DFT results

Q: What does HSE06 give for SrCaAl4O8 [No. 6]?
A: The bulk modulus is 161 GPa.

Q: What does PBEsol give for Cd4SnSe5 [No. 139]?
A: The bulk modulus is 67 GPa.

Task: estimate the PET-OMAD-S (machine-learned potential) result for Pb3Zn2S5 [C2/m].
Answer: bulk modulus 31 GPa

Q: What does LDA give for Mo2PtNi [No. 47]?
A: The bulk modulus is 295 GPa.

Task: estimate the PET-OMat-S+D3(BJ) (machine-learned potential) result for Na2ThBrCl5 [No. 8].
Answer: bulk modulus 12 GPa

Task: estimate the PBEsol result for LiCuAl2Te4 [No. 82].
Answer: bulk modulus 42 GPa

Q: What does PBEsol give for ZrTa2Ru [No. 99]?
A: The bulk modulus is 196 GPa.

Task: estimate the MACE-MPA-0 (machine-learned potential) result for MgPdAgIn [No. 216].
Answer: bulk modulus 84 GPa